OFR2 predicts that La₃CdO (Pm3̄m) (+2% axial strain along [110] at fixed cross-section) has a strain energy per atom of 3.572 meV per atom and a uniaxial stress (+ tensile, − compressive) of 2.248 GPa.
DFT-PBEsol predicts that GaAlBaB₂O₇ (R3) (+2.4% axial strain along [112̄0] at fixed cross-section) has a strain energy per atom of 4.524 meV per atom and a uniaxial stress (+ tensile, − compressive) of 3.970 GPa.
GFN1-xTB (tight binding) predicts that Sn₂GeSi (C2) (+1.2% strain applied along the [100] axis) has a strain energy per atom of 0.916 meV per atom and a uniaxial stress (+ tensile, − compressive) of 0.856 GPa.
SevenNet-0+D3(BJ) (machine-learned potential) gives HfBa₂S₄ (I4/mmm) (-2.25% biaxial strain in (001), no Poisson relaxation) a strain energy per atom of 13.40 meV per atom and a mean in-plane stress (negative in compression) of -3.759 GPa.